| crystal | symmetry | system | functional | remark | result | expt. |
|---|---|---|---|---|---|---|
| hexagonal SnIn<sub>2</sub>CdO<sub>6</sub> | P-6m2 | using the CdIn<sub>2</sub>GeO<sub>6</sub> cell parameters | DFT-PBE | - | electronic DOS in a window of about ±0.2 eV centered on the Fermi energy 0.106 states/eV per atom | - |
| rhombohedral MoW<sub>6</sub> | R-3 | - | DFT-PBE | - | electronic DOS in a window of about ±0.2 eV centered on the Fermi energy 0.458 states/eV per atom | - |
| orthorhombic MoW<sub>2</sub> | Fmmm | +3% strain applied along the [100] axis | DFT-PBE | - | electronic DOS in a window of about ±0.2 eV centered on the Fermi energy 0.537 states/eV per atom; E<sub>strained</sub> − E<sub>unstrained</sub> 15.85 meV per atom; longitudinal stress in uniaxial tension (+) or compression (−) 10.39 GPa | - |
| orthorhombic Sn<sub>2</sub>AuCu<sub>5</sub> | Amm2 | - | DFT-r2SCAN | - | electronic DOS in a window of about ±0.2 eV centered on the Fermi energy 0.245 states/eV per atom | - |
| NbRu | P4/mmm | at 10 GPa | DFT-PBEsol | doubtful: the average over energy may be far from the value at the Fermi level itself, and can even change the other way | electronic DOS in a window of about ±0.2 eV centered on the Fermi energy 1.117 states/eV per atom | - |
| tetragonal BaSiO<sub>2</sub>S | P4/mmm | - | DFT-PBE | doubtful | electronic DOS in a window of about ±0.2 eV centered on the Fermi energy 0.132 states/eV per atom | - |
| hexagonal VMoS<sub>4</sub> | P-6m2 | under biaxial strain of +1.5% in the (0001) plane | DFT-PBEsol | - | electronic DOS in a window of about ±0.2 eV centered on the Fermi energy 0.351 states/eV per atom; DOS spin polarization near E<sub>F</sub> -38.58 %; largest atomic spin magnetic moment 0.772 μ_B | - |
| orthorhombic TaTiSi<sub>4</sub> | F222 | at 4 GPa | RPBE | - | electronic DOS in a window of about ±0.2 eV centered on the Fermi energy 0.255 states/eV per atom | - |
| cubic CoFe<sub>7</sub> | Im-3m | - | LAK | - | electronic DOS in a window of about ±0.2 eV centered on the Fermi energy 0.710 states/eV per atom; DOS spin polarization near E<sub>F</sub> -69.68 %; largest atomic spin magnetic moment 2.943 μ_B | - |
| tetragonal Be<sub>2</sub>PbGe<sub>2</sub> | P4/nmm | +4.5% strain applied along the [100] axis | DFT (LDA) | doubtful: the k-mesh, or the interpolation on it, may be too coarse | electronic DOS in a window of about ±0.2 eV centered on the Fermi energy 0.252 states/eV per atom | - |
| orthorhombic NiCoGe<sub>2</sub> | Pmn2<sub>1</sub> | - | DFT-PBEsol | - | electronic DOS in a window of about ±0.2 eV centered on the Fermi energy 0.399 states/eV per atom | - |
| monoclinic MoW<sub>2</sub>Nb<sub>2</sub> | C2/m | - | DFT-PBEsol | - | electronic DOS in a window of about ±0.2 eV centered on the Fermi energy 0.506 states/eV per atom | - |
| dhcp Al | - | under biaxial strain of +3% in the (0001) plane | DFT-r2SCAN | - | electronic DOS in a window of about ±0.2 eV centered on the Fermi energy 0.378 states/eV per atom; mean Fermi velocity ⟨v<sub>F</sub>⟩ 13.57 10⁵ m/s; E<sub>strained</sub> − E<sub>unstrained</sub> 13.43 meV per atom; avg. in-plane stress (+ = tension) 3.682 GPa | - |
| orthorhombic TaSi<sub>2</sub> | Fddd | - | LAK | - | electronic DOS in a window of about ±0.2 eV centered on the Fermi energy 0.219 states/eV per atom | - |
| rhombohedral Al<sub>4</sub>NiCoRu<sub>2</sub> | R-3m | uniaxially strained by +3.6% along [0001], zero transverse strain | DFT-PBE | - | electronic DOS in a window of about ±0.2 eV centered on the Fermi energy 0.231 states/eV per atom; E<sub>strained</sub> − E<sub>unstrained</sub> 15.89 meV per atom; longitudinal stress in uniaxial tension (+) or compression (−) 10.74 GPa | - |
| cubic ordered Ta<sub>3</sub>Ge<sub>0.5</sub>Si<sub>0.5</sub> | Pm-3 | +1% (110) biaxial strain, out-of-plane dimension fixed | DFT-PBEsol | - | electronic DOS in a window of about ±0.2 eV centered on the Fermi energy 1.051 states/eV per atom; E<sub>strained</sub> − E<sub>unstrained</sub> 4.208 meV per atom; avg. in-plane stress (+ = tension) 4.426 GPa | - |
| rutile WO<sub>2</sub> | P4<sub>2</sub>/mnm | - | DFT-r2SCAN | - | electronic DOS in a window of about ±0.2 eV centered on the Fermi energy 0.290 states/eV per atom | - |
| tetragonal Ti<sub>2</sub>YLaO<sub>6</sub> | P4/mmm | - | RPBE | - | electronic DOS in a window of about ±0.2 eV centered on the Fermi energy 0.437 states/eV per atom | - |
| cubic FeNi | Pm-3m | - | DFT-PBE | - | electronic DOS in a window of about ±0.2 eV centered on the Fermi energy 1.576 states/eV per atom; mean Fermi velocity ⟨v<sub>F</sub>⟩ 2.450 10⁵ m/s; DOS spin polarization near E<sub>F</sub> -81.58 %; largest atomic spin magnetic moment 2.790 μ_B; total energy with respect to the CuPt structure type 78.98 meV per atom | Fe0.5Ni0.5 (alloy, Fm-3m): ordered moment 2.6 μB (for Fe, neutron diffraction and magnetometry) |
| trigonal ZrHf<sub>2</sub>C<sub>2</sub>N | P3m1 | under biaxial strain of -1.2% in the (0001) plane | DFT-PBE | - | electronic DOS in a window of about ±0.2 eV centered on the Fermi energy 0.168 states/eV per atom; E<sub>strained</sub> − E<sub>unstrained</sub> 6.369 meV per atom; avg. in-plane stress (+ = tension) -6.836 GPa | - |
| hexagonal Mo<sub>3</sub>NbN<sub>4</sub> | P-6m2 | +2% (10-10) biaxial strain, out-of-plane dimension fixed | DFT-PBEsol | - | electronic DOS in a window of about ±0.2 eV centered on the Fermi energy 0.362 states/eV per atom; E<sub>strained</sub> − E<sub>unstrained</sub> 21.41 meV per atom; avg. in-plane stress (+ = tension) 16.66 GPa | - |
| Cd5SeTe4 | I4/mmm | - | DFT-PBEsol | - | electronic DOS in a window of about ±0.2 eV centered on the Fermi energy 0.432 states/eV per atom | - |
| cubic SnZn<sub>2</sub>Hg | F-43m | at 1 GPa | DFT-PBE | - | electronic DOS in a window of about ±0.2 eV centered on the Fermi energy 0.369 states/eV per atom; mean Fermi velocity ⟨v<sub>F</sub>⟩ 11.54 10⁵ m/s | - |
| Ru | - | shear strain of +3.38% between the [0001] and [1-100] directions | r²SCAN+D3(BJ) | - | electronic DOS in a window of about ±0.2 eV centered on the Fermi energy 0.764 states/eV per atom; mean Fermi velocity ⟨v<sub>F</sub>⟩ 7.159 10⁵ m/s; E<sub>strained</sub> − E<sub>unstrained</sub> 9.581 meV per atom; shearing stress (τ) 6.795 GPa | - |